Ge$_{2}$BiSbTe$_{5}$(010) slab in Cm, 9.1 Å film / DFT-r2SCAN / IP: 4.71 eV
In$_{3}$P$_{2}$Sb(100) slab in I$\bar{4}$m2, 8.6 Å film / DFT-HSE06 / IP: 5.08 eV
ilmenite cadmium metastannate(11$\bar{2}$0) slab in R$\bar{3}$, 11.0 Å film / DFT-PBE / IP: 6.82 eV
SnF4 in I4/mmm, sheet, 4 layers / DFT (LDA) / IP: 10.97 eV
B3 magnesium telluride(110) slab, 9.2 Å film / DFT-r2SCAN / IP: 6.14 eV
CuPt-ordered In$_{0.5}$Al$_{0.5}$P(11$\bar{2}$0) slab, 6.1 Å film / HSE06@PBE / IP: 5.88 eV
In6TeSSe4 in Cm, 2D form, 1 ML / PBEsol+D3(BJ) (remark: doubtful) / IP: 5.33 eV
H$_{2}$MnO$_{2}$, two-dimensional crystal / DFT-PBEsol / IP: 1.72 eV
InSb (indium(III) antimonide), (110)-oriented surface, 4.7 Å film / HSEsol / IP: 5.28 eV; vs observed: ionisation energy = 4.77 eV (single crystal, (110) face, 300 K, p-type, 5e14 cm-3, photoelectric emission)
InGaAs2 in Pmn21, (100) surface, 16.5 Å film / DFT-PBEsol / IP: 4.89 eV
Li4Cl3Br in C2/m, (010) surface, 3.6 Å film / DFT-PBEsol / IP: 6.83 eV
Pb$_{3}$Cd$_{2}$Te$_{5}$(100) slab in C2/m, 6.4 Å film / DFT-PBE / IP: 4.65 eV